Pd4Sb4Ti3 (Pm, monoclinic) by r2SCAN -> Fermi-level DOS projected onto Ti 3d orbitals (per eV per Ti atom) 0.62, Fermi-level DOS projected onto Pd 4d orbitals (per eV per Pd atom) 0.11, Fermi-level DOS projected onto Sb 5s orbitals (per eV per Sb atom) 0.008, Fermi-level DOS projected onto Sb 5p orbitals (per eV per Sb atom) 0.13
AuCaFeP (P4/nmm, tetragonal) by r2SCAN -> Fermi-level DOS projected onto Ca 3d orbitals (per eV per Ca atom) 0.28, Fermi-level DOS projected onto Fe 3d orbitals (per eV per Fe atom) 0.62, Fermi-level DOS projected onto Au 5d orbitals (per eV per Au atom) 0.049, Fermi-level DOS projected onto P 3p orbitals (per eV per P atom) 0.12
AuNi6Y12 (Im-3, cubic) by r2SCAN -> Fermi-level DOS projected onto Y 4d orbitals (per eV per Y atom) 1.11, Fermi-level DOS projected onto Ni 3d orbitals (per eV per Ni atom) 0.44, Fermi-level DOS projected onto Au 5d orbitals (per eV per Au atom) 0.033
SrMg4Al (Pmma) by r2SCAN -> Fermi-level DOS projected onto Sr 4d orbitals (per eV per Sr atom) 0.71, Fermi-level DOS projected onto Al 3p orbitals (per eV per Al atom) 0.33
MgRh2Sn4 (R-3m, rhombohedral) by r2SCAN -> Fermi-level DOS projected onto Rh 4d orbitals (per eV per Rh atom) 0.41, Fermi-level DOS projected onto Sn 5s orbitals (per eV per Sn atom) 0.065, Fermi-level DOS projected onto Sn 5p orbitals (per eV per Sn atom) 0.40
La2NiPt3Si4 (P-4m2, tetragonal) by r2SCAN -> Fermi-level DOS projected onto La 5d orbitals (per eV per La atom) 0.72, Fermi-level DOS projected onto La 4f orbitals (per eV per La atom) 0.088, Fermi-level DOS projected onto Ni 3d orbitals (per eV per Ni atom) 0.86, Fermi-level DOS projected onto Pt 5d orbitals (per eV per Pt atom) 0.27, Fermi-level DOS projected onto Si 3p orbitals (per eV per Si atom) 0.39
LaRhC2 (Cc) by r2SCAN -> Fermi-level DOS projected onto La 5d orbitals (per eV per La atom) 0.079, Fermi-level DOS projected onto La 4f orbitals (per eV per La atom) 0.016, Fermi-level DOS projected onto Rh 4d orbitals (per eV per Rh atom) 0.098, Fermi-level DOS projected onto C 2p orbitals (per eV per C atom) 0.034
CaIn6Ni6 (Immm, orthorhombic) by r2SCAN -> Fermi-level DOS projected onto Ca 3d orbitals (per eV per Ca atom) 0.41, Fermi-level DOS projected onto Ni 3d orbitals (per eV per Ni atom) 0.70, Fermi-level DOS projected onto In 5s orbitals (per eV per In atom) 0.050, Fermi-level DOS projected onto In 5p orbitals (per eV per In atom) 0.40
MnRhV2 (P4/mmm, tetragonal) by r2SCAN -> Fermi-level DOS projected onto V 3d orbitals (per eV per V atom) 0.86, Fermi-level DOS projected onto Mn 3d orbitals (per eV per Mn atom) 0.54, Fermi-level DOS projected onto Rh 4d orbitals (per eV per Rh atom) 0.53
Al4GeLa2Pt3 (P-4m2, tetragonal) by r2SCAN -> Fermi-level DOS projected onto La 5d orbitals (per eV per La atom) 0.84, Fermi-level DOS projected onto La 4f orbitals (per eV per La atom) 0.079, Fermi-level DOS projected onto Pt 5d orbitals (per eV per Pt atom) 0.21, Fermi-level DOS projected onto Al 3p orbitals (per eV per Al atom) 0.46, Fermi-level DOS projected onto Ge 4s orbitals (per eV per Ge atom) 0.044, Fermi-level DOS projected onto Ge 4p orbitals (per eV per Ge atom) 0.21
Ba2Zn2Al3 (C2/m) by r2SCAN -> Fermi-level DOS projected onto Ba 5d orbitals (per eV per Ba atom) 0.86, Fermi-level DOS projected onto Zn 3d orbitals (per eV per Zn atom) 0.010, Fermi-level DOS projected onto Al 3p orbitals (per eV per Al atom) 0.51
CaCoGa5 (P4/mmm) by r2SCAN -> Fermi-level DOS projected onto Ca 3d orbitals (per eV per Ca atom) 0.32, Fermi-level DOS projected onto Co 3d orbitals (per eV per Co atom) 0.72, Fermi-level DOS projected onto Ga 4s orbitals (per eV per Ga atom) 0.047, Fermi-level DOS projected onto Ga 4p orbitals (per eV per Ga atom) 0.23
YRh3Ge2 (P6/mmm) by r2SCAN -> Fermi-level DOS projected onto Y 4d orbitals (per eV per Y atom) 0.33, Fermi-level DOS projected onto Rh 4d orbitals (per eV per Rh atom) 0.22, Fermi-level DOS projected onto Ge 4s orbitals (per eV per Ge atom) 0.027, Fermi-level DOS projected onto Ge 4p orbitals (per eV per Ge atom) 0.18
Ba2CuPt3Zn4 (P-4m2, tetragonal) by r2SCAN -> Fermi-level DOS projected onto Ba 5d orbitals (per eV per Ba atom) 0.45, Fermi-level DOS projected onto Pt 5d orbitals (per eV per Pt atom) 0.21, Fermi-level DOS projected onto Cu 3d orbitals (per eV per Cu atom) 0.061, Fermi-level DOS projected onto Zn 3d orbitals (per eV per Zn atom) 0.007
Y2NiIr3 (R-3m) by r2SCAN -> Fermi-level DOS projected onto Y 4d orbitals (per eV per Y atom) 0.39, Fermi-level DOS projected onto Ni 3d orbitals (per eV per Ni atom) 0.77, Fermi-level DOS projected onto Ir 5d orbitals (per eV per Ir atom) 0.62
AlCo2Ga (P4/mmm, tetragonal) by r2SCAN -> Fermi-level DOS projected onto Co 3d orbitals (per eV per Co atom) 0.30, Fermi-level DOS projected onto Ga 4s orbitals (per eV per Ga atom) 0.005, Fermi-level DOS projected onto Ga 4p orbitals (per eV per Ga atom) 0.079, Fermi-level DOS projected onto Al 3p orbitals (per eV per Al atom) 0.089
Mn3NiPt12 (P4/mmm, tetragonal) by r2SCAN -> Fermi-level DOS projected onto Mn 3d orbitals (per eV per Mn atom) 0.22, Fermi-level DOS projected onto Ni 3d orbitals (per eV per Ni atom) 1.59, Fermi-level DOS projected onto Pt 5d orbitals (per eV per Pt atom) 0.81
C2Hf2Zr (R-3m, rhombohedral) by r2SCAN -> Fermi-level DOS projected onto Hf 5d orbitals (per eV per Hf atom) 0.81, Fermi-level DOS projected onto Zr 4d orbitals (per eV per Zr atom) 0.28, Fermi-level DOS projected onto C 2p orbitals (per eV per C atom) 0.11
Ga5Zn2 (C2/c, monoclinic) by r2SCAN -> Fermi-level DOS projected onto Zn 3d orbitals (per eV per Zn atom) 0.011, Fermi-level DOS projected onto Ga 4s orbitals (per eV per Ga atom) 0.10, Fermi-level DOS projected onto Ga 4p orbitals (per eV per Ga atom) 0.26
La2RuRh3P4 (P-4m2) by r2SCAN -> Fermi-level DOS projected onto La 5d orbitals (per eV per La atom) 0.58, Fermi-level DOS projected onto La 4f orbitals (per eV per La atom) 0.087, Fermi-level DOS projected onto Ru 4d orbitals (per eV per Ru atom) 0.61, Fermi-level DOS projected onto Rh 4d orbitals (per eV per Rh atom) 0.31, Fermi-level DOS projected onto P 3p orbitals (per eV per P atom) 0.23
In2LaRh (Cmcm, orthorhombic) by r2SCAN -> Fermi-level DOS projected onto La 5d orbitals (per eV per La atom) 0.52, Fermi-level DOS projected onto La 4f orbitals (per eV per La atom) 0.057, Fermi-level DOS projected onto Rh 4d orbitals (per eV per Rh atom) 0.27, Fermi-level DOS projected onto In 5s orbitals (per eV per In atom) 0.056, Fermi-level DOS projected onto In 5p orbitals (per eV per In atom) 0.25
CrLaN2 (Cmce, orthorhombic) by r2SCAN -> Fermi-level DOS projected onto La 5d orbitals (per eV per La atom) 0.25, Fermi-level DOS projected onto La 4f orbitals (per eV per La atom) 0.082, Fermi-level DOS projected onto Cr 3d orbitals (per eV per Cr atom) 0.81, Fermi-level DOS projected onto N 2p orbitals (per eV per N atom) 0.15
Co5Si4Y2 (Fmmm, orthorhombic) by r2SCAN -> Fermi-level DOS projected onto Y 4d orbitals (per eV per Y atom) 0.52, Fermi-level DOS projected onto Co 3d orbitals (per eV per Co atom) 0.64, Fermi-level DOS projected onto Si 3p orbitals (per eV per Si atom) 0.26
Ir4MgSi6 (I-42m, tetragonal) by r2SCAN -> Fermi-level DOS projected onto Ir 5d orbitals (per eV per Ir atom) 0.088, Fermi-level DOS projected onto Si 3p orbitals (per eV per Si atom) 0.11
AlPd5Sc6 (Cmmm, orthorhombic) by r2SCAN -> Fermi-level DOS projected onto Sc 3d orbitals (per eV per Sc atom) 0.72, Fermi-level DOS projected onto Pd 4d orbitals (per eV per Pd atom) 0.19, Fermi-level DOS projected onto Al 3p orbitals (per eV per Al atom) 0.57
Sm2Pt3Ge5 (Ibam) by r2SCAN -> Fermi-level DOS projected onto Sm 5d orbitals (per eV per Sm atom) 0.29, Fermi-level DOS projected onto Pt 5d orbitals (per eV per Pt atom) 0.19, Fermi-level DOS projected onto Ge 4s orbitals (per eV per Ge atom) 0.047, Fermi-level DOS projected onto Ge 4p orbitals (per eV per Ge atom) 0.18
Se2Te4Ti3 (P3m1, trigonal) by r2SCAN+rVV10 -> Fermi-level DOS projected onto Ti 3d orbitals (per eV per Ti atom) 0.78, Fermi-level DOS projected onto Te 5s orbitals (per eV per Te atom) 0.005, Fermi-level DOS projected onto Te 5p orbitals (per eV per Te atom) 0.10, Fermi-level DOS projected onto Se 4p orbitals (per eV per Se atom) 0.10
Ti5Si2P2 (Cmce) by r2SCAN -> Fermi-level DOS projected onto Ti 3d orbitals (per eV per Ti atom) 0.49, Fermi-level DOS projected onto Si 3p orbitals (per eV per Si atom) 0.043, Fermi-level DOS projected onto P 3p orbitals (per eV per P atom) 0.042
dhcp Co by r2SCAN -> Fermi-level DOS projected onto Co 3d orbitals (per eV per Co atom) 0.54
AlGe2YZn (P3m1, trigonal) by r2SCAN -> Fermi-level DOS projected onto Y 4d orbitals (per eV per Y atom) 0.31, Fermi-level DOS projected onto Zn 3d orbitals (per eV per Zn atom) 0.008, Fermi-level DOS projected onto Al 3p orbitals (per eV per Al atom) 0.056, Fermi-level DOS projected onto Ge 4s orbitals (per eV per Ge atom) 0.013, Fermi-level DOS projected onto Ge 4p orbitals (per eV per Ge atom) 0.12
Ni5Pd (Cmmm, orthorhombic) by r2SCAN -> Fermi-level DOS projected onto Ni 3d orbitals (per eV per Ni atom) 1.28, Fermi-level DOS projected onto Pd 4d orbitals (per eV per Pd atom) 0.48
Sr2InBiAs (P21/m) by r2SCAN+rVV10 -> Fermi-level DOS projected onto Sr 4d orbitals (per eV per Sr atom) 0.11, Fermi-level DOS projected onto In 5s orbitals (per eV per In atom) 0.075, Fermi-level DOS projected onto In 5p orbitals (per eV per In atom) 0.20, Fermi-level DOS projected onto Bi 6s orbitals (per eV per Bi atom) 0.027, Fermi-level DOS projected onto Bi 6p orbitals (per eV per Bi atom) 0.33, Fermi-level DOS projected onto As 4s orbitals (per eV per As atom) 0.004